- wurtzite AlN (P63mc), Ga on Al's site next to a vacancy of Al, charge -1, spin 1, about C1 symmetry, nucleus: Al with 4 N at 1.87 to 1.89 Å, 1.87 Å from the atom with the most spin: PBEsol on HSE06 geometries (remark: the isotropic part lacks core polarization) ²⁷Al isotropic hyperfine coupling constant -11.0 MHz, b(²⁷Al) = (A_∥ − A_iso)/2 0.43 MHz